| Compound | Space group | System | Functional | Remark | Result |
|---|---|---|---|---|---|
| Al5S8 | F-43m | (001) surface, 9.8 Å film | r2SCAN+D3(BJ)-ATM | - | workfunction 6.27 eV |
| Pb₄Cd₃S₅Te₂ | P1 | point defect V_{Cd} (q = 0) (site 3 of 3), 28-atom cell | DFT-PBEsol | - | mean radial displacement of the defect's first coordination shell (positive outward) 0.206 Å; maximum host-atom displacement 0.281 Å |
| KRuO4 | I41/a | - | MACE-MPA-0 (machine-learned potential) | - | enthalpy of formation -1.30 eV atom⁻¹ |
| Ni₂AuIn | P4/mmm | - | AM05 | doubtful: the average over energy may be far from the value at the Fermi level itself, and can even change the other way | DOS near EF (about ±0.4 eV) 0.588 states/eV per atom |
| VRh2Ga | P4/mmm | - | DFT-r2SCAN | - | enthalpy of formation -0.58 eV atom⁻¹ |
| YSc₂Pd₄In | R3̄m | - | DFT-PBEsol | - | elastic constant C33 171.3 GPa; elastic constant C44 31.05 GPa; ν_VRH 0.370; isotropic aggregate VP 4.478 km s⁻¹; S-wave velocity of the polycrystalline material 2.032 km s⁻¹; θD from the mean sound velocity 259.9 K |
| ScSe | P63/mmc | (11-20) surface, 7.5 Å film | DFT-PBEsol | - | avg. NN distance rNN 2.637 Å; slab thickness between the outermost nuclei 5.944 Å; separation of the closest pair of atoms 2.595 Å |
| SrCu₃ | P6₃/mmc | (101̄0) slab, 10.8 Å film | DFT-r2SCAN | - | workfunction 3.41 eV |
| InAl4AsPSb3 | Cm | - | PET-MAD-S 1.6+D3(BJ) (machine-learned potential) | - | volume 26.5 Å³ per atom |
| BaPtGe | P213 | (001) surface, 13.5 Å film | DFT-r2SCAN | - | E_surf 0.95 J m-2 |
| Hf3Zr3FeBi2 | P31m | Ti substituting for Zr, 1 in 9 | DFT-HSE06 | - | DOS near EF (about ±0.4 eV) 0.486 states/eV per atom |
| TiMoSe3Te | P3m1 | As substituting for Se (site 2 of 3), 1 in 12 | DFT-r2SCAN | doubtful: it includes the strain energy of another functional's geometry | energy of substitution 1.33 eV |